Simulation summary

crystal	space group	system	method	charge-state transition level (+/0) referenced to the VBM [eV]	charge-state transition level (+/0) under the CBM [eV]	charge-state transition level (0/-) referenced to the VBM [eV]	charge-state transition level (0/-) under the CBM [eV]
Ba3HfF10 (barium hafnium fluoride)	No. 63	point defect Nb_Hf	HSE06	4.76	4.19	7.24	1.71